Simulation summary

Crystal; Space group; Functional; Specific heat at constant volume at 298 K [J/g·K]
Fr2SrV4O12 (francium strontium vanadium oxide); P4/mmm; r²SCAN+U; 0.387
K2Ni2(SO4)3; P213; r²SCAN+U; 0.664
AgMgF3 (silver magnesium fluoride); Pnma; r2SCAN; 0.570
Mg14MnVO16 (magnesium manganese vanadium oxide); P4/mmm; r²SCAN+U; 0.850
Hg3OCl4; P213; r2SCAN; 0.243
Sr3AlSb3 (strontium aluminum antimonide); Cmce; r²SCAN+rVV10; 0.256
scandium tellurate; P321; r2SCAN; 0.522
Ba2PbO3 (barium lead oxide); P-1; r2SCAN; 0.255
monoclinic Y2MoO6; -; r2SCAN; 0.462
BeAl2S4 (beryllium aluminum sulfide); I-42m; r2SCAN; 0.735
InAl3N4 (indium aluminum nitride); Cm; r2SCAN; 0.516
BaZn2(BO3)2; P-1; r2SCAN; 0.483
CsCd(NO2)3; R3; r2SCAN; 0.514
BaMn2O4 (barium manganese oxide); P21/m; r²SCAN+U; 0.446
Ba2Mn2Sb2O; P63/mmc; r²SCAN+rVV10; 0.255
LaAu2O4 (lanthanum gold oxide); C2/c; r2SCAN; 0.243
Cs2NaCrF6 (cesium sodium chromium fluoride); R-3m; r²SCAN+U; 0.481
keutschite (AgCu2AsS4); -; r2SCAN; 0.418
LaBiO4 (lanthanum bismuth oxide); C2/c; r2SCAN; 0.297
SrCu2F8 (strontium copper fluoride); I-4; r2SCAN; 0.614
ZnHfN2 (zinc hafnium nitride); P3m1; r2SCAN; 0.286
zinc-blende GaP; F-43m; r2SCAN; 0.430
lithium nitridoferrate(III); Ibam; r2SCAN; 1.03
Ca-Mg-Bi compound CaMg2Bi2; P-3m1; r²SCAN+rVV10; 0.235
Li2CeN2 (lithium cerium nitride); P-3m1; r2SCAN; 0.542
SrCa2S3 (strontium calcium sulfide); Immm; r2SCAN; 0.528
CaZn2As2 (calcium zinc arsenide); P-3m1; r2SCAN; 0.371
Ag2PdRuF8 (silver palladium ruthenium fluoride); P-1; r2SCAN; 0.448
Ruddlesden-Popper SrLa2Al2O7; -; r2SCAN; 0.437
CuMgScSe3 (copper magnesium scandium selenide); Cmcm; r2SCAN; 0.387
Ba3HfV2O9; C2; r²SCAN+U; 0.363
CsLa2CuSe4 (cesium lanthanum copper selenide); Cmcm; r²SCAN+rVV10; 0.245